Computed values

1. K₂Pu₃Cl₈ (C2/m): r²SCAN+rVV10 formation enthalpy -2.26 eV atom⁻¹
2. TlFeIrO₆ (P312): r²SCAN+U number of electrons in occupied 5d states per Ir atom 6.1, barycentre of the filled part of the Ir 5d band referenced to the valence band edge E_v -5.01 eV, number of electrons in occupied 2p states per O atom 4.9, barycentre of the filled part of the O 2p band referenced to the valence band edge E_v -3.45 eV
3. Au₃Sb (Pmmn): r²SCAN bare intraband plasma frequency ħω_p 6.12 eV, minimum principal-axis bare plasma energy ħω_p,min 5.47 eV, lowest volume plasmon energy E_p 9.86 eV, plasmonic quality factor −ε_1/ε_2 at 633 nm 0.93, solar absorptivity of the opaque material 24 %, daylight transmittance of a 10 nm film 21 %
4. NaBaBSe3 (C2/m): r²SCAN+rVV10 number of electrons in occupied 5p states per Ba atom 6.0, barycentre of the filled part of the Ba 5p band referenced to the valence band edge E_v -12.76 eV, number of electrons in occupied 2p states per B atom 2.3, number of electrons in occupied 4p states per Se atom 4.8, barycentre of the filled part of the Se 4p band referenced to the valence band edge E_v -2.11 eV
5. NaBiGeCl₆ (P4₂nm): r²SCAN+rVV10 calculated min. direct gap (incl. SOC) 2.26 eV
6. CaBiO₂(NO₃) (Imm2): r²SCAN+rVV10 shifted to the HSE06 gap n_a(589 nm) 1.90, refractive index along the b axis at 589 nm 2.13, refractive index at 589 nm for light polarized along c 2.01
7. Cr₂FePt₉ (P4/mmm): r²SCAN volume dependence of the magnetic moment, ∂ln m/∂ln V 0.57, bulk modulus of elasticity 243 GPa
8. Mn₃Pd₄Al (I4/mmm): r²SCAN volume-specific absorption cross-section σ_abs/V of a small sphere in H₂O (400–700 nm) 14 μm²/μm³, volume-specific absorption cross-section σ_abs/V of a small sphere in H₂O (700–1350 nm) 4.7 μm²/μm³